First-principles data

ZrVNbN3 (P3m1), on the lattice of ZrTiNbN3; DFT (r2SCAN); mean distance to the nearest neighbour: 2.186 Å; mean distance from the V site to its 6 nearest neighbours: 2.139 Å
Zr<sub>2</sub>RuHg (P4/mmm), on the lattice of Zr2RuZn; DFT (r2SCAN); mean distance to the nearest neighbour: 2.815 Å; mean distance from the Hg site to its 8 nearest neighbours: 2.933 Å
Tl2S (P-3m1), on the lattice of Tl2Se; DFT (r2SCAN); mean distance to the nearest neighbour: 3.000 Å; mean distance from the S site to its 6 nearest neighbours: 3.000 Å
C49 TiSi2 (Cmcm), +4.5% uniaxial strain along [001], other dimensions held; DFT (r2SCAN); mean distance to the nearest neighbour: 2.541 Å; shortest distance from Si to its first shell of neighbours: 2.419 Å; longest distance from Si to its first shell of neighbours: 3.216 Å
RuO<sub>2</sub> (P4<sub>2</sub>/mnm), +3% biaxial strain in the (110) plane, other dimensions held; DFT (r2SCAN); mean distance to the nearest neighbour: 1.970 Å; shortest distance from O to its first shell of neighbours: 1.944 Å; longest distance from O to its first shell of neighbours: 2.040 Å
BaTiO3 (Amm2), +1.5% shear strain between [010] and [001]; DFT (r2SCAN); mean distance to the nearest neighbour: 2.062 Å; shortest distance from Ba to its first shell of neighbours: 2.771 Å; longest distance from Ba to its first shell of neighbours: 2.978 Å
LaIr5Al2 (I4/mmm), on the lattice of LaPt5Al2; DFT (r2SCAN); mean distance to the nearest neighbour: 2.683 Å; mean distance from the Ir site to its first shell of neighbours: 2.923 Å
InAsS (P2<sub>1</sub>/m), +2.4% uniaxial strain along [100], other dimensions held; DFT (r2SCAN); mean distance to the nearest neighbour: 2.540 Å; shortest distance from S to its first shell of neighbours: 2.553 Å; longest distance from S to its first shell of neighbours: 3.065 Å
PbB2SnO6 (R-3), +3% uniaxial strain along [0001], other dimensions held; DFT (r2SCAN); mean distance to the nearest neighbour: 1.571 Å; shortest distance from B to its first shell of neighbours: 1.379 Å; longest distance from B to its first shell of neighbours: 1.379 Å
ZB InP, -2.25% biaxial strain in the (110) plane, other dimensions held; DFT (r2SCAN); mean distance to the nearest neighbour: 2.514 Å; shortest distance from P to its first shell of neighbours: 2.514 Å; longest distance from P to its first shell of neighbours: 2.524 Å
CsBrF<sub>6</sub> (R-3m), +2.25% biaxial strain in the (11-20) plane, other dimensions held; hybrid DFT (HSE06); mean distance to the nearest neighbour: 2.053 Å; shortest distance from Cs to its first shell of neighbours: 3.395 Å; longest distance from Cs to its first shell of neighbours: 3.454 Å
Mg2YCu2 (I4/mmm), on the lattice of Mg2YPd2; DFT (r2SCAN); mean distance to the nearest neighbour: 2.688 Å; mean distance from the Cu site to its 5 nearest neighbours: 2.688 Å
Ba4PBiO (I4mm), +0.75% shear strain between [100] and [001]; hybrid DFT (HSE06); mean distance to the nearest neighbour: 2.894 Å; shortest distance from Ba to its first shell of neighbours: 2.520 Å; longest distance from Ba to its first shell of neighbours: 3.209 Å
Ag2CdSnSe4 (I-42m), +4.5% biaxial strain in the (110) plane, other dimensions held; DFT (r2SCAN); mean distance to the nearest neighbour: 2.657 Å; shortest distance from Cd to its first shell of neighbours: 2.727 Å; longest distance from Cd to its first shell of neighbours: 2.784 Å
NbIrAgPt (Pmmm), on the lattice of NbIrRhPt; DFT (PBEsol); mean distance to the nearest neighbour: 2.736 Å; mean distance from the Ag site to its 12 nearest neighbours: 2.751 Å
MgGa<sub>2</sub>SiN<sub>4</sub> (I-42m), +3% biaxial strain in the (001) plane, other dimensions held; DFT (r2SCAN); mean distance to the nearest neighbour: 1.875 Å; shortest distance from Si to its first shell of neighbours: 1.776 Å; longest distance from Si to its first shell of neighbours: 1.776 Å
MnSnO<sub>3</sub> (R-3), on the lattice of MgSnO3; hybrid DFT (HSE06); mean distance to the nearest neighbour: 2.016 Å; mean distance from the Mn site to its 6 nearest neighbours: 2.168 Å
C<sub>2</sub>Br<sub>4</sub>S<sub>2</sub> (P2<sub>1</sub>/c), on the lattice of C2Cl4S2; rVV10; mean distance to the nearest neighbour: 1.899 Å; mean distance from the Br site to its first shell of neighbours: 1.978 Å
In<sub>3</sub>GaS<sub>4</sub> (R3m), on the lattice of In3GaSe4; r²SCAN+D3(BJ); mean distance to the nearest neighbour: 2.523 Å; mean distance from the S site to its 3 nearest neighbours: 2.523 Å
Ra2LuBiO6 (C2/m), on the lattice of Ra2LaBiO6; DFT (PBEsol); mean distance to the nearest neighbour: 2.365 Å; mean distance from the Lu site to its 6 nearest neighbours: 2.250 Å
HfCu<sub>6</sub>Ga (P4/mmm), on the lattice of HfRh6Ga; DFT (r2SCAN); mean distance to the nearest neighbour: 2.686 Å; mean distance from the Cu site to its 12 nearest neighbours: 2.733 Å
β-Sn, +3% uniaxial strain along [110], other dimensions held; DFT (r2SCAN); mean distance to the nearest neighbour: 3.080 Å; shortest distance from Sn to its first shell of neighbours: 3.080 Å; longest distance from Sn to its first shell of neighbours: 3.214 Å
RbAlSi (P-6m2), on the lattice of CsAlSi; DFT (r2SCAN); mean distance to the nearest neighbour: 2.963 Å; mean distance from the Rb site to its 18 nearest neighbours: 4.069 Å
TiPtZnIn (F-43m), on the lattice of TiNiZnIn; DFT (r2SCAN); mean distance to the nearest neighbour: 2.692 Å; mean distance from the Pt site to its 8 nearest neighbours: 2.692 Å